Calculated properties

gaseous WOBr2, name: dibromooxotungsten by PBE0-D3(BJ)//ωB97X-D3(BJ) (remark: the singlet is spin-contaminated, so the true gap may differ much; a ground state's spin is unsure) -> electronic energy of the singlet relative to the triplet 0.17 eV
atomic Cl adsorbed on bare α-Al2O3(1-102), coverage 0.82 per nm² by r2SCAN+rVV10 -> net Bader charge on the adsorbate -0.48 e, vacuum level shift on adsorption 0.28 eV, magnitude of the adsorbate's Hirshfeld spin moment 0.43 μB
reaction Mo((CH3)3CN)2* + O* → Mo(CH3C(CH2)(CH3)N)((CH3)3CN)* + OH* on Mo(321) by rev-vdW-DF2 (remark: this method puts whole depositions too far uphill) -> reaction energy (each species adsorbed separately) -0.23 eV
hydroxylated cubic bixbyite Y₂O₃(111) (initial bridging OH density 3.1 nm⁻²) at an adsorbed HF coverage of 3.1 nm⁻², removal of one surface atom as YF3(g), 1.94 nm² cell by rev-vdW-DF2//r2SCAN+rVV10 (remark: not checked against measurements; a rebuilt layer, which a real surface needn't reach; an upper bound) -> removal energy (at the easiest site found, with any ligands taken from the surface) 6.53 eV
clean Si(001) (2×1) with two atomic layers of Ge on top, neutral Sn atom on Si's site, 2.36 nm² cell by RPBE//r2SCAN+rVV10 (remark: r2SCAN+rVV10 missed its lab check; includes a rearrangement of the surface) -> segregation energy from the ninth atomic layer to the third atomic layer (under a dimer row) (negative if favourable) -0.35 eV
orthorhombic antipolar Hf₀.₅Zr₀.₅O₂ (space group No. 61, Pbca) containing tellurium on 3.12% of its cation sites, stress-free, one quasi-random Zr16Hf15TeO64 cell by GGA-PBEsol (remark: not checked against measurements) -> shortest edge of the pseudocubic cell 5.016 Å, middle edge of the pseudocubic cell 5.069 Å, longest edge of the pseudocubic cell 5.241 Å
the aqueous equilibrium [Ga(C6H5O7)(H2O)3] ⇌ [Ga(C6H5O7)(OH)(H2O)2]⁻ + H⁺, ligand, in any protonation state: citrate by ωB97M-V/SMD//B3LYP-D4 with 12 explicit outer waters (remark: this method missed its lab check; the method's mean absolute error on like measurements is 1.6 log units) -> pKa at 25 °C 3.3, standard Gibbs energy of reaction at 25 °C 18.9 kJ/mol
amorphous In-Zn oxide (In:Zn = 1:2), In atom (bonded to 4 O and 1 H; to 5 O without the defect; 2.13 Å from the defect) at interstitial H (charge -1; as H on metal; nearest metals Zn at 1.7 Å, Zn at 1.8 Å, In at 2.1 Å, Zn at 3.1 Å and Zn at 3.7 Å) by r²SCAN (remark: not checked against measurements; a learned potential made the glass; usually not the lowest form at this charge; without the cell's charged background, about 0.2 eV higher per unit of positive charge; with the core hole its sign may differ) -> initial-state In 1s binding-energy shift (relative to its element's mean in the defect-free film) 0.36 eV, initial-state In 1s binding-energy shift (relative to the same atom without the defect) -0.19 eV
gas-phase reaction AlMeCl2(NMe3) → AlMeCl2 + NMe3 by ωB97M-V//PBE0-D3(BJ) (remark: this method missed its lab check) -> bond dissociation enthalpy at 298 K 157.1 kJ/mol, Gibbs energy of reaction at 298 K and 1 bar 105 kJ/mol, Gibbs energy of reaction at 500 K and 1 bar 70 kJ/mol, Gibbs energy of reaction at 700 K and 1 bar 36 kJ/mol
gaseous Al(CH2tBu)Cl2, name: dichloro(neopentyl)aluminium by PBE0-D3(BJ)//ωB97X-D3(BJ) (remark: not checked against measurements) -> adiabatic electron affinity 0.93 eV, anion vertical detachment energy 2.00 eV
the reaction CH3C(CH3)OH* → CH3C(CH2)OH* + H* on Ni(111) by harmonic transition-state theory on RPBE//rev-vdW-DF2 -> log10 of the forward rate constant in s⁻¹ (200 °C) 6.6, log10 of the forward rate constant in s⁻¹ (300 °C) 7.7, log10 of the forward rate constant in s⁻¹ (400 °C) 8.5, log10 of the backward rate constant in s⁻¹ (300 °C, per site at unit coverages) 4.3
interstitial H in amorphous Ga-Zn oxide (Ga:Zn = 1:5), mean over O sites bonded to 2 Ga + 2 Zn by r²SCAN (remark: a learned potential made the glass; not checked against measurements) -> energy relative to the average O site (charge +1) 0.36 eV